First-principles data

Formula	Space group	Case	Method	Theoretical E_gap [eV]
AgScSe2	I-42d	on the lattice of AgInSe2	r2SCANh	2.55